Calculated properties

| formula | space group | method | CBM effective mass [mₑ] |
|---|---|---|---|
| monoclinic hafnium molybdate | C2/c | r²SCAN, without spin-orbit coupling, over all directions | 1.96 |